DFT results

Compound, System, Theory, Remark, "log10 of the site-normalized net reaction rate in s⁻¹ at 150 °C, with competing channels neglected", "log10 of the site-normalized net reaction rate in s⁻¹ at 250 °C, with competing channels neglected", "log10 of the site-normalized net reaction rate in s⁻¹ at 350 °C, with competing channels neglected"
OH-terminated amorphous SiO₂ (4.1 OH nm⁻²), "reaction O-H* + HfCp(NMe2)3 → O-Hf(C5H5)(NMe2)2* + HNMe2 (HfCp(NMe2)3 = (cyclopentadienyl)tris(dimethylamido)hafnium) at a full inhibitor layer of pivalic acid (bound by tBuCOOH + OH* → C5H9O2* + H2O; 2.8 per nm²), 1.45 nm² supercell, gas pressure 10 Pa", transition-state theory on ωB97M-V//r2SCAN+rVV10, not checked against measurements; a spectator ligand has slipped on or left its metal; one patch of a glass that a learned potential made; the slab has a lower form; with estimated vibrations, -11.2, -10.2, -9.5